Calculated properties

Formula & System & Functional & Remark & Result \\
\hline
Cu (111), bare & reaction HfCp(NMe2)3 → C11H22HfN3* + H* (by C-H scission; HfCp(NMe2)3 = (cyclopentadienyl)tris(dimethylamido)hafnium) at a full inhibitor layer of butylamine (bound by BuNH2 → C4H10N* + ½ H2; 6.1 per nm²), less one molecule per cell,, 1.48 nm² supercell & r2SCAN+rVV10 & a surface atom is drawn up, over an unknown barrier; an unconfirmed saddle & reacting C-H distance at the transition state 2.33 Å; reacting H-Cu distance at the transition state 1.57 Å; reacting C-Cu distance at the transition state 3.86 Å \\
bare Ru(0001) & reaction Hf(NEtMe)4 → C12H31HfN4* + H* (by C-H scission; Hf(NEtMe)4 = tetrakis(ethylmethylamido)hafnium) at a full inhibitor layer of ethanol (bound by EtOH → C2H5O* + ½ H2; 5.7 per nm²), 1.57 nm² cell & r2SCAN+rVV10 & an unconfirmed saddle; the inhibitors move aside, over an unknown barrier & reacting C-H distance at the transition state 1.87 Å; reacting H-Ru distance at the transition state 1.71 Å; reacting C-Ru distance at the transition state 3.34 Å \\
bare W(110) & reaction Mo(PhEt)2 → C16H19Mo* + H* (by C-H scission; Mo(PhEt)2 = bis(ethylbenzene)molybdenum) at a full inhibitor layer of ethanol (bound by EtOH → C2H5O* + ½ H2; 6.7 per nm²), less one molecule per cell,, 1.48 nm² cell & r2SCAN+rVV10 & an unconfirmed saddle; the inhibitors move aside, over an unknown barrier; the reference layer relaxed to a lower form & reacting C-H distance at the transition state 1.55 Å; reacting H-W distance at the transition state 2.06 Å; reacting C-W distance at the transition state 2.50 Å \\
Mo (110), bare & reaction Ru(EtCp)2 → C14H17Ru* + H* (by C-H scission; Ru(EtCp)2 = bis(ethylcyclopentadienyl)ruthenium) at a full inhibitor layer of bis(dimethylamino)dimethylsilane (bound by SiMe2(NMe2)2 → SiC6H17N2* + ½ H2; 2.0 per nm²), less one molecule per cell,, 1.54 nm² supercell & r2SCAN+rVV10 & an unconfirmed saddle; the inhibitors move aside, over an unknown barrier & reacting C-H distance at the transition state 1.49 Å; reacting H-Mo distance at the transition state 1.79 Å; reacting C-Mo distance at the transition state 2.27 Å \\